{"compound": "CrTi2O6", "space_group": "C2/m", "method": "r2SCAN+U", "V/N [Å3/atom]": 11}
{"compound": "CaZr(BO3)2", "space_group": "R-3", "system": "(10-14) surface, on: cation", "method": "r2SCAN", "NH3 adsorption energy (ΔE_ads) at a cationic metal or metalloid center [eV]": -1.41}
{"compound": "GeO6TeTl2", "space_group": "R3, no. 146", "method": "HSE06", "calculated direct gap Eg^dir [eV]": 3.24}
{"compound": "Lu-Pt-Cu compound LuPt2Cu3", "space_group": "R3m, no. 160", "method": "r2SCAN+rVV10", "bulk modulus [GPa]": 162}